Simulation summary

1. ordered Sn0.25Si0.75 (Fmm2), +3% [001] uniaxial strain: PBE+D2 calculated energy gap 0.0 eV